{"formula": "cubic NaBi2", "sg": "Fd-3m, No. 227", "xc": "PET-OMat-S (machine-learned potential)", "G_VRH [GPa]": 4.66, "Hill-averaged Young's modulus [GPa]": 13.34, "stiffness matrix element C11 [GPa]": 33.45, "stiffness matrix element C12 [GPa]": 31.36, "stiffness matrix element C44 [GPa]": 11.02, "Hill-averaged Poisson ratio": 0.431}
{"formula": "rhombohedral ordered MgSe0.5Te0.5", "sg": "R3m, No. 160", "xc": "PBEsol", "G_VRH [GPa]": 13.17, "Hill-averaged Young's modulus [GPa]": 35.70, "stiffness matrix element C11 [GPa]": 62.74, "stiffness matrix element C12 [GPa]": 31.68, "stiffness matrix element C13 [GPa]": 28.30}